DFT results

When epsilon1-copper germanide (Pmmn) (-1.5% uniaxial strain along [001]) is calculated with DFT-HSE06, the density of states within about 0.2 eV of the Fermi energy is 0.197 states/eV per atom, the elastic strain energy is 1.049 meV/atom and the uniaxial normal stress (compression negative) is -1.702 GPa. We ran DFT (LDA) on hexagonal CaYPd4Mg2 (P-6m2) and found that its density of states within about 0.2 eV of the Fermi energy is 0.419 states/eV per atom. When tetragonal Ba2RuRhSi2 (P-4m2) is calculated with DFT-r2SCAN (remark: doubtful: it relaxed to a cell whose proportions differ from the given one's by over 8%), the density of states within about 0.2 eV of the Fermi energy is 0.766 states/eV per atom, the modulus of rigidity (Hill average) is 18.28 GPa, the E_Hill is 45.09 GPa, the single-crystal elastic constant C11 is 116.5 GPa, the single-crystal elastic constant C12 is 34.20 GPa and the single-crystal elastic constant C13 is 8.56 GPa. When hexagonal VCrIr3Mn3 (P-6m2) (+1% uniaxial strain along [11-20]) is calculated with HISS (remark: doubtful: the cells may differ in a second way, such as a distortion that only some of them made, so their differences needn't come from the stated change), the density of states within about 0.2 eV of the Fermi energy is 0.383 states/eV per atom, the elastic strain energy is -39.70 meV/atom and the uniaxial normal stress (compression negative) is -6.042 GPa.